First-principles data

carbon dioxide (space group P42/mnm, no. 136), at 1 GPa
functional: HSE06+D3
remark: doubtful: two programs disagree under rVV10
length of lattice vector a: 4.186 angstrom
relative volume change: -9.242 %

nickel gallium phosphide Ni5GaP (space group P4/mmm, no. 123)
functional: r2SCAN
length of lattice vector a: 3.576 angstrom
lattice parameter c: 6.159 angstrom
ρ_calc: 8.310 g/cm3
average nearest-neighbor distance: 2.301 angstrom
shortest P–X distance (X in the first shell): 2.213 angstrom
first-shell P bond distance (max.): 2.213 angstrom

D03 Ni3Sn
functional: PBEsol
length of lattice vector a: 5.848 angstrom
ρ_calc: 9.790 g/cm3
average nearest-neighbor distance: 2.532 angstrom
experiment: a = 5.98 Å (Fe3Al type (D0_3))

Sc2VAsO8 (space group I-4, no. 82), -1% uniaxial strain along [001]
functional: HSE06
length of lattice vector a: 4.841 angstrom
lattice parameter c: 10.57 angstrom
ρ_calc: 4.608 g/cm3
average nearest-neighbor distance: 1.791 angstrom
shortest Sc–X distance (X in the first shell): 2.181 angstrom
first-shell Sc bond distance (max.): 2.277 angstrom

TaVIr2 (space group P4/mmm), P4/mmm order with 0% unlike pairs
functional: r2SCAN
length of lattice vector a: 2.824 angstrom
lattice parameter c: 7.412 angstrom
ρ_calc: 17.31 g/cm3
average nearest-neighbor distance: 2.675 angstrom

intermetallic AgAuCu4 (space group C2/m, no. 12), -0.5% uniaxial strain along [010]
functional: r2SCAN
length of lattice vector a: 11.53 angstrom
cell parameter along the b axis: 3.659 angstrom
lattice parameter c: 7.689 angstrom
ρ_calc: 11.45 g/cm3
average nearest-neighbor distance: 2.593 angstrom
shortest Cu–X distance (X in the first shell): 2.568 angstrom

intermetallic Co2Pt (space group P-3m1, no. 164), +1% biaxial strain in the (0001) plane
functional: PBEsol
length of lattice vector a: 2.641 angstrom
lattice parameter c: 6.182 angstrom
ρ_calc: 13.92 g/cm3
average nearest-neighbor distance: 2.479 angstrom
shortest Co–X distance (X in the first shell): 2.398 angstrom
first-shell Co bond distance (max.): 2.649 angstrom

C3H5N5 (space group P21/c, no. 14), at 1 GPa
functional: r2SCAN+D3(BJ)
length of lattice vector a: 6.946 angstrom
cell parameter along the b axis: 6.681 angstrom
lattice parameter c: 9.711 angstrom
ρ_calc: 1.727 g/cm3
average nearest-neighbor distance: 1.165 angstrom
shortest H–X distance (X in the first shell): 1.026 angstrom

ordered YSn0.75Si1.25 (space group C2, no. 5)
functional: r2SCAN
length of lattice vector a: 5.666 angstrom
cell parameter along the b axis: 17.28 angstrom
lattice parameter c: 5.645 angstrom
ρ_calc: 5.122 g/cm3
average nearest-neighbor distance: 2.650 angstrom
lattice angle β of the conventional cell: 90.99 deg

SrMnGa3 (space group Pm-3m)
functional: r2SCAN
length of lattice vector a: 4.729 angstrom
ρ_calc: 5.521 g/cm3
average nearest-neighbor distance: 2.561 angstrom

ordered Mg0.5Cd0.5Se (space group P4/mmm, no. 123)
functional: r2SCAN
length of lattice vector a: 3.956 angstrom
lattice parameter c: 5.601 angstrom
ρ_calc: 5.582 g/cm3
average nearest-neighbor distance: 2.797 angstrom

intermetallic Ba4Ni (space group Fdd2, no. 43)
functional: r2SCAN
length of lattice vector a: 14.90 angstrom
cell parameter along the b axis: 15.23 angstrom
lattice parameter c: 9.134 angstrom
ρ_calc: 3.897 g/cm3
average nearest-neighbor distance: 3.065 angstrom